Calculated properties

r2SCAN gives a (0 0 1)-oriented tetragonal Rh$_2$Zn surface [I4/mmm] (21.9 Å thick) an average nearest-neighbor distance ⟨d$_{NN}$⟩ of 2.636 Å, a vertical distance between the film's topmost and bottommost nuclei of 19.97 Å and a shortest interatomic distance of 2.599 Å. r2SCAN predicts that a thin (10-10)-oriented layer of Ti$_3$In$_3$Al$_2$ (around 13 Å in thickness, indices relative to the ordered structure's axes, outermost Al exchanged for Rh) (remark: doubtful: the average over energy may be far from the value at the Fermi level itself, and can even change the other way) has a near-Fermi-level density of states (DOS, window half-width ≈ 0.2 eV) of 0.673 states/eV per atom. HSE12 predicts that a (11-20)-oriented rhombohedral CdHg$_3$Se$_2$Te$_2$ surface [R3m] (8.9 Å thick) (remark: doubtful: it includes the strain energy of another functional's geometry) has a specific surface energy of 0.15 J/m^2. r²SCAN+rVV10 predicts that a nanosheet of tetragonal CrPO$_5$ [P4/n] (2 layers thick) has an ionization potential (IP) of 7.65 eV.